Calculated properties

crystal; symmetry; system; method; remark; ionization potential [eV]; observed
ordered CuIn0.5Al0.5Se2(110) surface; I-4; top layer CuInSe2, then Se, from the bulk band edges; HSE06 hybrid DFT; -; 5.77; -
Bi2Mo3O12; P21/c; (001) surface, ending in O over Bi (out of BiO), O (out of BiO), O, MoO2 and O, from the bulk band edges; r2SCAN meta-GGA; -; 7.11; -
Sr3ZnPtO6(10-11) surface; R-3c; top layer Sr, then O, from the bulk band edges; r2SCAN meta-GGA; -; 3.89; -
CrVO4-type VPO4; Cmcm; (112) surface, ending in O over O, from the bulk band edges; r2SCAN+U; -; 6.57; -
Bi2GeO5; Cmc21; (310) surface, ending in O over O, from the bulk band edges; r2SCAN meta-GGA; -; 6.77; -
wurtzite gallium arsenide(11-20) surface; P63mc; top layer GaAs, then GaAs, from the bulk band edges; r2SCAN meta-GGA; -; 4.97; GaAs (F-43m): ionisation energy 5.5 eV (sum of gap and electron affinity)
Cu2ScO4(211) surface; I41/a; top layer O, then O and ScO, from the bulk band edges; r2SCAN meta-GGA; -; 5.64; -
Ba2GeSe2S2(001) surface; P21/m; top layer Ba, then S, from the bulk band edges; r2SCAN+rVV10; -; 4.38; -
ullmannite-type IrSbSe(100) surface; -; top layer SbSe, then 2 Ir, from the bulk band edges; HSE06 hybrid DFT; -; 5.77; -
monoclinic hafnium oxide(11-1) surface; -; top layer O, then O and O, from the bulk band edges; HSE06 hybrid DFT; -; 7.92; -
KNa2BN2(110) surface; I4/mmm; top layer half a plane of Na, then KBN2, from the bulk band edges; r2SCAN meta-GGA; -; 1.89; -
ordered In0.25Al0.75N(10-1) surface; Cm; top layer N, then 2 Al, N and InAlN2, from the bulk band edges; r2SCAN meta-GGA; -; 6.24; -
Sb2AsSe2(100) surface; C2/m; top layer Se, then Sb and As, from the bulk band edges; HSE06 hybrid DFT; -; 5.02; -
Cu2MnGeS4; Pmn21; (120) surface, ending in CuS over MnS and S, from the bulk band edges; r2SCAN meta-GGA; -; 5.12; -
BiIn2IrO8; Cmmm; (010) surface, ending in 2 O over BiIn2IrO4, from the bulk band edges; r2SCAN meta-GGA; -; 6.79; -
Mg3ZnO4; P-43m; (210) surface, ending in Zn (out of MgZn) over half a plane of O, half a plane of Mg and 2 O, from the bulk band edges; r2SCAN meta-GGA; -; 5.84; -
zinc silicate(100) surface; I-42m; top layer 2 O, then Zn2Si, from the bulk band edges; HSE06 hybrid DFT; -; 9.60; -
Na2Ni(SO4)2·4H2O(011) surface; P21/c; top layer half a plane of O, then half a plane of O, half a plane of O and Na, from the bulk band edges; HSE06 hybrid DFT; -; 8.49; -
TaVO5(100) surface; P4/n; top layer O, then O and TaVO, from the bulk band edges; HSE06 hybrid DFT; -; 8.79; -
fergusonite cerium niobate(110) surface; -; top layer CeO, then O, from the bulk band edges; HSE06 hybrid DFT; -; 3.69; -
Ag2Zr(SeO3)2F2(021) surface; Cmce; top layer half a plane of Ag2Se4, then O, from the bulk band edges; HSE06 hybrid DFT; -; 6.67; -
Tl2MnF5·H2O(010) surface; Cmcm; top layer 2 F, then 2 Tl, from the bulk band edges; r2SCAN+U+rVV10; -; 6.26; -
ordered Mg0.8Zn0.2Se(11-20) surface; R3m; top layer Mg4ZnSe5, then Mg4ZnSe5, from the bulk band edges; r2SCAN+rVV10; -; 6.28; -
C4H8Li2O8(1-11) surface; P-1; top layer H (out of C2H3), then HO, HO, O, C2H2 (out of C2H3) and H, from the bulk band edges; r2SCAN+rVV10; -; 6.64; -
Mn(OH)Cl; Pnma; (101) surface, ending in Cl over Cl, from the bulk band edges; HSE06 hybrid DFT; -; 7.29; -
CuCo(PO4)2(010) surface; P21/m; top layer O, then O and CuCoP2O4, from the bulk band edges; HSE06 hybrid DFT; -; 9.22; -
α-calcium zinc phosphate(100) surface; -; top layer 3 O, then ZnO, from the bulk band edges; r2SCAN meta-GGA; -; 8.00; -
orthorhombic yttrium orthoferrite(001) surface; -; top layer O, then 2 O and Y, from the bulk band edges; r2SCAN+U; -; 5.48; -
CaAl2Si2-type BaMg2As2; P-3m1; (0001) surface, ending in half a plane of Ba over As, from the bulk band edges; r2SCAN+rVV10; The ionisation energy lies outside the usual range, so it may be wrong; 1.63; -
Sr3CoIrO6(10-11) surface; R-3c; top layer Sr, then O, from the bulk band edges; HSE06 hybrid DFT; -; 4.27; -
Ba3GdInS6(05-54) surface; R-3c; top layer S, then S and S, from the bulk band edges; HSE06 hybrid DFT; -; 5.69; -
copper chromite(001) surface; I41/amd; top layer Cr2O4, then Cu, from the bulk band edges; HSE06 hybrid DFT; -; 6.00; -